First-principles data

At the PBE+D3(BJ) level, the zirconium telluride ZrTe2 [P-3m1] shows a volume of 28.4 Å³/atom.